Computed values

| compound | space group | case | functional | remark | result |
|---|---|---|---|---|---|
| monoclinic Mg$_{2}$LaTaO$_{6}$ | C2/m | - | DFT-r2SCAN | doubtful | hole mass (harmonic mean over directions) 1.670 m_e |
| triclinic CdHgGe$_{2}$P$_{3}$As | P1 | - | DFT-r2SCAN | - | hole mass (harmonic mean over directions) 0.103 m_e |
| rhombohedral CsNa$_{2}$As | R$\bar{3}$m | - | mBEEF | - | hole mass (harmonic mean over directions) 0.426 m_e |
| monoclinic AlNbO$_{4}$ | C2/m | +1.5% uniaxial strain along [010] | r²SCAN+D3(BJ) | doubtful | hole mass (harmonic mean over directions) 3.023 m_e |
| LiFeBr2I2 | C2 | +1.5% biaxial strain in the (001) plane | vdW-DF2 | - | hole mass (harmonic mean over directions) 2.688 m_e; largest spin moment on one atom 3.535 μB |
| gamma-Si$_{3}$N$_{4}$ | Fd$\bar{3}$m | - | DFT-r2SCAN | doubtful | hole mass (harmonic mean over directions) 0.753 m_e |
| monoclinic C$_{5}$H$_{5}$FBrN | P2$_{1}$/m | - | DFT (LDA) | doubtful | hole mass (harmonic mean over directions) 2.862 m_e |
| zinc-blende SiGe | F-43m | - | DFT (LDA) | - | hole mass (harmonic mean over directions) 0.147 m_e |
| NaLiZnS2 | P3m1 | +1.5% biaxial strain in the (0001) plane, other dimensions held | rSCAN | - | hole mass (harmonic mean over directions) 0.792 m_e; energy relative to the unstrained cell 3.028 meV/atom; mean in-plane stress, positive in tension 1.845 GPa |
| cubic MgSnF$_{6}$ | Fm$\bar{3}$m | - | LDA+U | doubtful | hole mass (harmonic mean over directions) 2.720 m_e |
| TlAuS2 | Cmcm | - | WC | - | hole mass (harmonic mean over directions) 1.121 m_e |
| rhombohedral GeBi$_{2}$Te$_{4}$ | R$\bar{3}$m | +2% biaxial strain in the (10-10) plane | vdW-DF-C09 | - | hole mass (harmonic mean over directions) 0.085 m_e; energy relative to the unstrained cell 5.534 meV/atom; mean in-plane stress, positive in tension 1.359 GPa |
| cubic LiNbIrIn | F$\bar{4}$3m | - | DFT-r2SCAN | - | hole mass (harmonic mean over directions) 0.281 m_e; shear modulus (Hill average) 74.69 GPa; Young's modulus (Hill average) 195.1 GPa; elastic constant C11 233.0 GPa; elastic constant C12 134.7 GPa |
| KYHfTiO6 | F-43m | at 8 GPa | DFT-PBEsol | doubtful | hole mass (harmonic mean over directions) 1.030 m_e |
| tetragonal BeMg$_{3}$S$_{4}$ | I$\bar{4}$2m | - | DFT-PBEsol | - | hole mass (harmonic mean over directions) 0.626 m_e; shear modulus (Hill average) 24.47 GPa; Young's modulus (Hill average) 65.37 GPa; elastic constant C11 87.34 GPa; elastic constant C12 55.71 GPa |
| trigonal BaPbZn$_{2}$O$_{2}$S$_{2}$ | P3m1 | - | rev-vdW-DF2 | - | hole mass (harmonic mean over directions) 1.209 m_e; shear modulus (Hill average) 25.79 GPa; Young's modulus (Hill average) 68.31 GPa; elastic constant C11 100.9 GPa; elastic constant C12 50.53 GPa |
| KSbSeTe | R3m | - | DFT-PBEsol | doubtful | hole mass (harmonic mean over directions) 1.089 m_e |
| trigonal TiSnPtS$_{6}$ | P$\bar{3}$1c | - | SCAN+rVV10 | - | hole mass (harmonic mean over directions) 1.031 m_e |
| CaHfSiGeO7 | P1 | - | vdW-DF2 | doubtful | hole mass (harmonic mean over directions) 3.193 m_e |
| NiAs-type BaO | P6$_{3}$/mmc | at 12 GPa | TASK | doubtful | hole mass (harmonic mean over directions) 0.995 m_e |
| Sc6WO12 | R-3 | +2% uniaxial strain along [1-100], other dimensions held | DFT-r2SCAN | doubtful | hole mass (harmonic mean over directions) 1.093 m_e |
| tetragonal NaGaGeO$_{4}$ | I$\bar{4}$ | - | DFT-PBEsol | - | hole mass (harmonic mean over directions) 2.667 m_e; shear modulus (Hill average) 22.42 GPa; Young's modulus (Hill average) 58.05 GPa; elastic constant C11 90.89 GPa; elastic constant C12 32.89 GPa |
| C24H16S2 | P21/c | at 2 GPa | r²SCAN+D3(BJ)-ATM | - | hole mass (harmonic mean over directions) 2.264 m_e |
| triclinic C$_{6}$H$_{2}$B$_{2}$Cl$_{2}$Se$_{4}$ | P$\bar{1}$ | -3% biaxial strain in the (001) plane | rVV10 | doubtful | hole mass (harmonic mean over directions) 2.110 m_e |